Computed values

The reaction MoCl5 → MoCl4* + Cl* on clean distorted cubic-phase TaN(100) (1.54 nm² surface unit cell, gas-phase pressure of 10 Pa) was studied in transition-state theory on optB88-vdW//r2SCAN+rVV10 (remark: r2SCAN+rVV10 missed its lab check on sticking probabilities; from a constrained structure, not a true saddle; the ideal slab's distortion is peculiar to this cell; with estimated vibrations), where its log10 of the reverse rate constant in s⁻¹ at 250 °C equals 2.7. The reaction Ru(C5H5)(CO)2* + H2 → RuH(C5H5)(CO)2* + H* (with that H on an atom that held the fragment) on β-Si3N4(0001) with 6.0 OH and 6.0 NH per nm², carrying the product of O-H* + RuCpEt(CO)2 → O-Ru(C5H5)(CO)2* + C2H6 (1.50 nm² cell, gas at 10 Pa) was studied in transition-state theory on ωB97M-V//r2SCAN+rVV10 (remark: not checked against measurements; a product has no bond to the surface, and might desorb; other bonds change too; the slab has a lower form), where its log10 of the reverse rate constant in s⁻¹ at 250 °C equals -6.7. The reaction F* + Hf(MeCp)2Me(OMe) → OMe* + Hf(MeCp)2MeF (Hf(MeCp)2Me(OMe) = methoxo(methyl)bis(methylcyclopentadienyl)hafnium) on a-SiO2 surface covered with fluorine at 4.1 atoms/nm² (1.45 nm² surface unit cell, gas-phase pressure of 10 Pa) was studied in transition-state theory on HSE06-D3(BJ)//r2SCAN+rVV10 (remark: r2SCAN+rVV10 missed its lab check on sticking probabilities; a higher saddle may lie on the way; an unconfirmed saddle; from a constrained structure, not a true saddle; one patch of a glass that a learned potential made; the slab has a lower form), where its log10 of the reverse rate constant in s⁻¹ at 250 °C equals 2.5 and its log10 of the fraction of impinging molecules that react at 250 °C equals -8.1. The reaction HfCp(NMe2)3 → C11H22HfN3* + H* (by C-H scission; HfCp(NMe2)3 = (cyclopentadienyl)tris(dimethylamido)hafnium) at a full inhibitor layer of thiophene (bound by thiophene → C4H3S* + ½ H2; 4.7 per nm²), less one molecule per cell, on bare Cu(111) (1.48 nm² cell, gas at 10 Pa) was studied in transition-state theory on optB88-vdW//r2SCAN+rVV10 (remark: not checked against measurements; a product has no bond to the surface, and might desorb; with estimated vibrations), where its log10 of the reverse rate constant in s⁻¹ at 250 °C equals 11.4. Within transition-state theory on r2SCAN+rVV10, the reaction MoCl5 → MoCl4* + Cl* at a full inhibitor layer of pinacolborane (bound by HBpin → BC6H12O2* + ½ H2; 2.6 per nm²) on bare (110) face of molybdenum (1.54 nm² surface unit cell, gas-phase pressure of 10 Pa) (remark: not checked against measurements; each molecule is taken to wait as the bound ion; from a constrained structure, not a true saddle; other bonds change too; the top may be a constrained point on the way into the layer; with estimated vibrations) is found to have a log10 of the reverse rate constant in s⁻¹ at 400 °C of -12.8. The reaction C4H9S* + H2 → BuSH + H* at a full inhibitor layer of butanethiol (bound by BuSH → C4H9S* + ½ H2; 6.1 per nm²) on bare (0001) face of cobalt (1.47 nm² surface unit cell, gas-phase pressure of 10 Pa) was studied in transition-state theory on optB88-vdW//r2SCAN+rVV10 (remark: r2SCAN+rVV10 missed its lab check on layers' densities and losses; a higher saddle may lie on the way; a lower path may exist; the saddle may be that of another motion), where its log10 of the reverse rate constant in s⁻¹ at 250 °C equals 8.4 and its log10 of the fraction of impinging molecules that react at 250 °C equals -14.6. The reaction Hf(MeCp)2Me2 → C14H19Hf* + H* (by C-H scission; Hf(MeCp)2Me2 = dimethylbis(methylcyclopentadienyl)hafnium) at a full inhibitor layer of butanethiol (bound by BuSH → C4H9S* + ½ H2; 6.1 per nm²), less one molecule per cell, on bare (110) face of tungsten (1.48 nm² surface unit cell, gas-phase pressure of 10 Pa) was studied in transition-state theory on r2SCAN+rVV10 (remark: not checked against measurements; a product has no bond to the surface, and might desorb; the reference layer relaxed to a lower form; with estimated vibrations), where its log10 of the reverse rate constant in s⁻¹ at 250 °C equals 1.5. Within transition-state theory on optB88-vdW//r2SCAN+rVV10, the reaction Ru(tmm)(CO)3 → C7H5O3Ru* + H* (by C-H scission; Ru(tmm)(CO)3 = tricarbonyl(trimethylenemethane)ruthenium) on bare (111) face of rhodium (0.99 nm² surface unit cell, gas-phase pressure of 10 Pa) (remark: r2SCAN+rVV10 missed its lab check on sticking probabilities; its electronic state is in doubt; other bonds change too; r2SCAN+rVV10's magnetism here may be an artefact) is found to have a log10 of the reverse rate constant in s⁻¹ at 250 °C of 6.4 and a log10 of the fraction of impinging molecules that react at 250 °C of 0.0. The reaction O-H* + MoO2Cl2 → O-MoO2Cl* + HCl at a full inhibitor layer of pyridine (bound by pyridine → C5H4N* + H*; 2.0 per nm²), less one molecule per cell, on amorphous MoO3 with 4.1 OH per nm² (a model of molybdenum's native oxide) (1.46 nm² cell, gas at 10 Pa) was studied in transition-state theory on HSE06-D3(BJ)//r2SCAN+rVV10 (remark: not checked against measurements; a lower path may exist; a structure isn't fully relaxed; from a constrained structure, not a true saddle; one patch of a glass that a learned potential made; the constraint may raise the top; with estimated vibrations), where its log10 of the reverse rate constant in s⁻¹ at 400 °C equals 4.0. Within transition-state theory on optB88-vdW//r2SCAN+rVV10, the reaction [C4H9S]* + HfCl4 → Cl* + [C4H9S]HfCl3* at a full inhibitor layer of butanethiol (bound by BuSH + OH* → C4H9S* + H2O; 3.8 per nm²) on hydroxylated monoclinic HfO2(-111) slab with a terminal OH density of 2.3 nm⁻² and a bridging OH density of 2.3 nm⁻² (1.31 nm² surface unit cell, gas-phase pressure of 10 Pa) (remark: not checked against measurements; from a constrained structure, not a true saddle; in the adsorbed product the ligand only bridges to the surface; the top may be a constrained point on the way into the layer; the top of the way in, as none of the reaction's own was located; with estimated vibrations) is found to have a log10 of the reverse rate constant in s⁻¹ at 250 °C of 2.4. The reaction Hf(OtBu)4 → Hf(OtBu)3* + OtBu* (Hf(OtBu)4 = tetrakis(tert-butoxo)hafnium) on a-Al2O3 surface covered with fluorine at 7.2 atoms/nm² (2.22 nm² surface unit cell, gas-phase pressure of 10 Pa) was studied in transition-state theory on rev-vdW-DF2//r2SCAN+rVV10 (remark: this method missed its lab check on sticking probabilities; a higher saddle may lie on the way; an unconfirmed saddle; one patch of a glass that a learned potential made; the slab has a lower form; with estimated vibrations), where its log10 of the reverse rate constant in s⁻¹ at 250 °C equals -1.3 and its log10 of the fraction of impinging molecules that react at 250 °C equals 0.0. The reaction C8H17S* + H2 → OctSH + H* at a full inhibitor layer of 1-octanethiol (bound by OctSH → C8H17S* + ½ H2; 5.6 per nm²) on bare (100) face of TiN (1.78 nm² surface unit cell, gas-phase pressure of 10 Pa) was studied in transition-state theory on optB88-vdW//r2SCAN+rVV10 (remark: r2SCAN+rVV10 missed its lab check on layers' densities and losses; a higher saddle may lie on the way), where its log10 of the reverse rate constant in s⁻¹ at 250 °C equals 12.3 and its log10 of the fraction of impinging molecules that react at 250 °C equals -20.2. Within transition-state theory on r2SCAN+rVV10, the reaction O-H* + MoO2Cl2 → O-MoO2Cl* + HCl at a full inhibitor layer of butylphosphonic acid (bound by BuPO3H2 → PC4H10O3* + H*; 2.8 per nm²) on wurtzite CoO(0001) with 5.7 bridging OH per nm² (a model of cobalt's native oxide) (1.40 nm² cell, gas at 10 Pa) (remark: not checked against measurements; an unconfirmed saddle; its electronic state is in doubt; other bonds change too; with estimated vibrations) is found to have a log10 of the reverse rate constant in s⁻¹ at 400 °C of 10.5. Within transition-state theory on optB88-vdW//r2SCAN+rVV10, the reaction Hf(NMe2)4 → C8H23HfN4* + H* (by C-H scission, on the surface's metal atoms; Hf(NMe2)4 = tetrakis(dimethylamido)hafnium) at a full inhibitor layer of aniline (bound by aniline → C6H6N* + ½ H2; 4.0 per nm²) on ruthenium (0001) surface with an ordered (2×2) oxygen adlayer in hcp hollows at 1/4 monolayer coverage (1.76 nm² surface unit cell, gas-phase pressure of 10 Pa) (remark: not checked against measurements; a product has no bond to the surface, and might desorb; with estimated vibrations) is found to have a log10 of the reverse rate constant in s⁻¹ at 250 °C of 8.1. Within transition-state theory on HSE06-D3(BJ)//r2SCAN+rVV10, the reaction MoCl5 → MoCl3* + Cl* + Cl* (in which further bonds part too) on wurtzite ZnO(0001) surface hydroxylated with 5.6 OH/nm² at bridging sites (1.08 nm² surface unit cell, gas-phase pressure of 10 Pa) (remark: r2SCAN+rVV10 missed its lab check on sticking probabilities; a lower path may exist; other bonds change too; the polar slab has an unscreened field) is found to have a log10 of the reverse rate constant in s⁻¹ at 250 °C of -3.0 and a log10 of the fraction of impinging molecules that react at 250 °C of 0.0. The reaction MoCl5 → MoCl4* + Cl* at a full inhibitor layer of acetylacetone (enol) (bound by Hacac + OH* → C5H7O2* + H2O; 2.5 per nm²), less one molecule per cell, on disordered RuO2 layer on Ru(0001), with 3.8 OH per nm² (a model of ruthenium's native oxide) (1.57 nm² cell, gas at 10 Pa) was studied in transition-state theory on r2SCAN+rVV10 (remark: not checked against measurements; a structure isn't fully relaxed; its electronic state is in doubt; one patch of a glass that a learned potential made; with estimated vibrations), where its log10 of the reverse rate constant in s⁻¹ at 400 °C equals 5.2.